| Compound | Case | Theory | Remark | Result |
|---|---|---|---|---|
| H interstitial in amorphous In-Ga-O (In:Ga = 2:1) | 180-atom supercell, sample 6 | HSE06 (relaxed in HSE06) + transition-state theory with r2SCAN prefactors | a learned potential made the glass; the activation energy is too high, to judge by measurements | lg(D0 / cm² s⁻¹), charge state +1, Arrhenius fit over 100–400 °C -0.7 |
| oxygen vacancy in amorphous Ga–Zn–O (Ga:Zn = 5:1) | 174-atom supercell, sample 7 | HSE06 + transition-state theory with r2SCAN prefactors | a learned potential made the glass; not checked against measurements | lg(D0 / cm² s⁻¹), charge state +2, Arrhenius fit over 100–400 °C -1.9 |
| H interstitial in 1:1:2 (In:Ga:Zn) amorphous In-Ga-Zn oxide | 162-atom supercell, sample 3 | r2SCAN + transition-state theory | a learned potential made the glass; the activation energy is too high, to judge by measurements | lg(D0 / cm² s⁻¹), charge state +1, Arrhenius fit over 100–400 °C -1.4 |
| H interstitial in 1:3:2 (In:Ga:Zn) amorphous In-Ga-Zn oxide | 168-atom supercell, sample 1 | HSE06 (relaxed in HSE06) + transition-state theory with r2SCAN prefactors | a learned potential made the glass; the activation energy is too high, to judge by measurements | lg(D0 / cm² s⁻¹), charge state +1, Arrhenius fit over 100–400 °C -1.4 |
| interstitial H in amorphous InGaZnO4 of low density (5.24 g/cm³) | 168-atom sample no. 1 | HSE06 + transition-state theory with r2SCAN prefactors | a learned potential made the glass; the activation energy is too high, to judge by measurements | lg(D0 / cm² s⁻¹), charge state +1, Arrhenius fit over 100–400 °C -1.6 |